When the reaction NH2N(CH3)2(g) → NH2* + N(CH3)2* (dissociative adsorption; NH2 goes to the N atom and N(CH3)2 to the Al atom) at two top atoms that face each other across a trough (bare Al and bare N) on clean (10-10) surface of AlN (1.23 nm² supercell) is calculated with r²SCAN+rVV10, the length of the new N-N bond in the product is 1.49 Å and the new N-Al bond length in the product is 1.86 Å.